{"compound": "Mg2AuCu3", "space_group": "R-3m", "method": "PBE+D3", "remark": "doubtful: it includes the strain energy of another functional's geometry", "formation energy per atom [eV/atom]": -0.24}
{"compound": "Zn5HgSe6", "space_group": "Pm", "method": "rSCAN", "reciprocal of the direction-averaged inverse hole effective mass [m0]": 0.269}
{"compound": "Al5PAs4", "space_group": "I-4", "system": "-3% biaxial strain parallel to (001)", "method": "GFN1-xTB (tight binding)", "lowest optical phonon frequency at Γ (imaginary shown as negative) [cm^-1]": 86.04}
{"compound": "SnSiC2", "space_group": "P6_3mc", "system": "-2.4% biaxial strain parallel to (0001)", "method": "GW (G0W0@PBE)", "theoretical VBM–CBM gap [eV]": 1.48}
{"compound": "TaSi3C4", "space_group": "P3m1", "system": "uniaxially strained by +3% along [11-20], zero transverse strain", "method": "WC", "near-Fermi-level density of states (DOS, window half-width ≈ 0.4 eV) [states/eV per atom]": 0.154}
{"compound": "InAg4Mg3", "space_group": "R-3m", "system": "+1% biaxial strain parallel to (0001)", "method": "vdW-DF2", "atomic volume [Å^3/atom]": 20.9}
{"compound": "NbTaY2O8", "space_group": "C2", "system": "+1.2% biaxial strain parallel to (010)", "method": "SevenNet-l3i5 (machine-learned potential)", "atomic volume [Å^3/atom]": 12.9}
{"compound": "W2Mo3", "space_group": "Fmmm", "method": "r²SCAN", "lowest optical phonon frequency at Γ (imaginary shown as negative) [cm^-1]": 87.94}
{"compound": "Sn", "space_group": "Ia-3", "method": "r²SCAN", "near-Fermi-level density of states (DOS, window half-width ≈ 0.2 eV) [states/eV per atom]": 0.249}
{"compound": "Sb2TeSe", "space_group": "P3m1", "system": "+2% biaxial strain in the (0001) plane, other dimensions held", "method": "r2SCAN+D4", "remark": "doubtful: the gap is so narrow that the bands may be crossed or inverted", "theoretical VBM–CBM gap [eV]": 0.14}
{"compound": "PdPtFe2", "space_group": "Cmmm", "method": "EAM (force field)", "remark": "without LO-TO splitting", "highest-frequency Γ mode without LO–TO splitting [cm^-1]": 259}
{"compound": "AgSrSH", "space_group": "P4/nmm", "system": "lattice parameters set to SrAgSF values", "method": "PBEsol", "remark": "doubtful", "reciprocal of the direction-averaged inverse hole effective mass [m0]": 0.914}